Calculated properties

cubic La4MgNi (F-43m) by r2SCAN -> number of electrons in occupied 5d states per La atom 2.4, La 5d-band center vs. E_F (occupied states) -1.24 eV, number of electrons in occupied 4f states per La atom 0.1, La 4f-band center vs. E_F (occupied states) -1.07 eV, number of electrons in occupied 3d states per Ni atom 8.8, Ni 3d-band center vs. E_F (occupied states) -2.08 eV
monoclinic K3InF6 (P21/c) by r2SCAN -> number of electrons in occupied 3p states per K atom 6.0, normalized first moment of the occupied K 3p projected density of states about the VBM -9.21 eV, number of electrons in occupied 5s states per In atom 0.4, normalized first moment of the occupied In 5s projected density of states about the VBM -3.27 eV, number of electrons in occupied 5p states per In atom 0.5, normalized first moment of the occupied In 5p projected density of states about the VBM -1.74 eV
orthorhombic CaPtInSn (Amm2) by r2SCAN -> number of electrons in occupied 5d states per Pt atom 9.1, Pt 5d-band center vs. E_F (occupied states) -3.61 eV, number of electrons in occupied 5s states per In atom 1.3, In 5s-band center vs. E_F (occupied states) -5.93 eV, number of electrons in occupied 5p states per In atom 2.4, In 5p-band center vs. E_F (occupied states) -3.13 eV
orthorhombic NiPd3Ga2 (Ibam) by r2SCAN -> number of electrons in occupied 3d states per Ni atom 8.9, Ni 3d-band center vs. E_F (occupied states) -1.40 eV, number of electrons in occupied 4d states per Pd atom 9.3, Pd 4d-band center vs. E_F (occupied states) -2.96 eV, number of electrons in occupied 4s states per Ga atom 1.2, Ga 4s-band center vs. E_F (occupied states) -6.96 eV
Ta4GaP (P4/mcc) by r2SCAN -> number of electrons in occupied 5d states per Ta atom 4.1, Ta 5d-band center vs. E_F (occupied states) -2.59 eV, number of electrons in occupied 4s states per Ga atom 1.0, Ga 4s-band center vs. E_F (occupied states) -7.84 eV, number of electrons in occupied 4p states per Ga atom 2.5, Ga 4p-band center vs. E_F (occupied states) -3.75 eV
monoclinic RbIn3Br6 (P21/c) by r2SCAN+rVV10 -> number of electrons in occupied 4p states per Rb atom 6.0, normalized first moment of the occupied Rb 4p projected density of states about the VBM -10.33 eV, number of electrons in occupied 5s states per In atom 1.6, normalized first moment of the occupied In 5s projected density of states about the VBM -2.95 eV, number of electrons in occupied 5p states per In atom 1.1, number of electrons in occupied 4p states per Br atom 5.4
trigonal TlOs(PO4)2 (P-3) by r2SCAN -> number of electrons in occupied 3p states per P atom 1.1, normalized first moment of the occupied P 3p projected density of states about the VBM -6.07 eV, number of electrons in occupied 2p states per O atom 5.0, normalized first moment of the occupied O 2p projected density of states about the VBM -3.98 eV
monoclinic C8H16N2O6Zn (P21/c) by r2SCAN+rVV10 -> number of electrons in occupied 2p states per N atom 3.5, normalized first moment of the occupied N 2p projected density of states about the VBM -4.23 eV, number of electrons in occupied 1s states per H atom 0.6, normalized first moment of the occupied H 1s projected density of states about the VBM -5.54 eV, number of electrons in occupied 3d states per Zn atom 10, normalized first moment of the occupied Zn 3d projected density of states about the VBM -4.12 eV
triclinic NbIBr3Cl (P-1) by r2SCAN+rVV10 -> number of electrons in occupied 4d states per Nb atom 3.7, number of electrons in occupied 5p states per I atom 5.0, normalized first moment of the occupied I 5p projected density of states about the VBM -1.32 eV, number of electrons in occupied 4p states per Br atom 5.2, normalized first moment of the occupied Br 4p projected density of states about the VBM -1.94 eV, number of electrons in occupied 3p states per Cl atom 5.3
Nd2S3 (Pnma) by r2SCAN -> number of electrons in occupied 5d states per Nd atom 1.8, number of electrons in occupied 3p states per S atom 4.7, normalized first moment of the occupied S 3p projected density of states about the VBM -1.99 eV
orthorhombic TmAuAl (Pnma) by r2SCAN -> number of electrons in occupied 5d states per Tm atom 2.1, Tm 5d-band center vs. E_F (occupied states) -2.65 eV, number of electrons in occupied 5d states per Au atom 9.5, Au 5d-band center vs. E_F (occupied states) -5.60 eV, number of electrons in occupied 3p states per Al atom 2.5, Al 3p-band center vs. E_F (occupied states) -2.90 eV
rhombohedral RaSr3I8 (R-3m) by r2SCAN+rVV10 -> number of electrons in occupied 5p states per I atom 5.7, normalized first moment of the occupied I 5p projected density of states about the VBM -1.16 eV